Compound, Space group, Case, Method, Remark, Result
Ba₂MgAs₂, No. 36, -, HSE06 + SOC, -, "undoped Seebeck coefficient (a, 600 K) -424 μV/K; undoped Seebeck coefficient (b, 600 K) -114 μV/K; undoped Seebeck coefficient (c, 600 K) -443 μV/K"
MnRuAs₂, No. 31, -, r2SCAN + SOC, -, "orbital moments (spins along c, Mn) 0.028 μB; orbital moments (spins along a, Mn) 0.032 μB"
antiperovskite Dy₃AlC, -, -, HSE06, -, undoped conductivity over relaxation time (300 K) 15 ×10¹⁸ per Ω m s; undoped conductivity over relaxation time (600 K) 18 ×10¹⁸ per Ω m s; undoped conductivity over relaxation time (900 K) 23 ×10¹⁸ per Ω m s
La₂OSeF₂, No. 166, "Zr substitutional on La (Zr_La), growth environment most conducive to this defect, lattice site 6c (0, 0, 0.13)", r2SCAN with HSE06 band edges, further charges may be stable, formation energy with Fermi level in mid gap -0.06 eV
SrCu₂O₄, No. 88, "Cl substitutional on O (Cl_O), in equilibrium with the host's decomposition products", r2SCAN with HSE06 band edges, further charges may be stable, formation energy with Fermi level at valence band top (charge +1) 0.80 eV
Ru0.75Co0.25Si, P213, random alloy, r2SCAN, -, formation energy -0.59 eV per atom
MgIrZn4, P6/mmm, 193Ir Mössbauer spectrum, r2SCAN, -, quadrupole splitting (Ir) 0.18 mm/s
ScTaFeRu, No. 216, -, r2SCAN, "The state that began with all its spins parallel has lost its moments, and lies 9.5 meV per spin above this order in r2SCAN, which is far less than parallel spins do in the model. So its spins don't follow the model, and none of these values can be relied on", Curie Weiss temperature -107 K